Computed values

Ti$_{5}$ZrS$_{8}$ (space group No. 65), uniaxial strain ∥ [001]: +1.5%
functional: GFN1-xTB (tight binding)
electronic density of states near the Fermi level (within about 0.4 eV): 2.969 states/eV per atom

CaBeO$_{2}$ (space group No. 122)
functional: PBEsol
remark: doubtful
electron effective mass m*: 2.88 m_e

Mo$_{3}$WSSe$_{7}$ (space group No. 6)
functional: rev-vdW-DF2
formation energy from the elements: -0.7 eV atom⁻¹

Ga$_{2}$SSe$_{2}$ (space group No. 12)
functional: r2SCAN
density ρ: 4.947 g/cm³
nearest-neighbor distance averaged over all atoms: 2.430 Å
lattice parameter a: 6.282 Å
b lattice parameter: 11.72 Å
lattice parameter c: 6.305 Å
cell angle beta (conventional cell): 107.7 °

GaLiLa (space group No. 194)
functional: r2SCAN
electronic density of states near the Fermi level (within about 0.2 eV): 0.929 states/eV per atom
G$_{VRH}$: 15.02 GPa
polycrystalline Young's modulus (Hill): 39.88 GPa
second-order elastic constant C$_{11}$: 89.64 GPa
second-order elastic constant C$_{12}$: 24.76 GPa
second-order elastic constant C$_{13}$: 27.46 GPa

PtSnS$_{4}$ (space group No. 109)
functional: PBEsol
remark: without LO-TO splitting
highest optical phonon frequency at Γ: 403 1/cm

BiSF (space group No. 156)
functional: HSE06+D3
remark: doubtful: it relaxed to a cell whose proportions differ from the given one's by over 8%
E$_{onset}$ (α = 10 μm⁻¹): 3.423 eV
spectral reflectance at 589 nm: 20.39 %
refractive index at 589 nm: 2.647
k at 589 nm: 0.000
refractive index at 193 nm: 2.060
k at 193 nm: 2.125

ZnFe$_{4}$Ti (space group No. 216)
functional: r2SCAN
remark: doubtful
electronic density of states near the Fermi level (within about 0.2 eV): 0.630 states/eV per atom
DOS spin polarization near E$_{F}$: -28.11 %
maximum spin magnetic moment on a single atom: 2.071 μ_B